Computed values

SiO2(101) surface in the α-cristobalite phase with a silanol number of 4.9 OH/nm² (single silanols), etch step (*CH2)(*O)2SiF + H(g) → (*CH2)(*O)SiHF + *O• (H• breaking the Si-O back bond, from the Si side; CH2 in place of one of the site's O neighbours), 1.63 nm² supercell; r²SCAN+rVV10; highest occupied level of the slab (before the step, relative to vacuum) -8.18 eV; lowest unoccupied level of the slab (before the step, relative to vacuum) -1.49 eV; change in the cell's outward dipole (with the products adsorbed, from the surface before the step) 0.01 e Å